Simulation summary

[Stillinger-Weber (force field)] orthorhombic Hg2SeTe (I212121, orthorhombic): relative energy taking the P-4m2 atomic ordering with 33% unlike-species pairs as zero = -2.306 meV per atom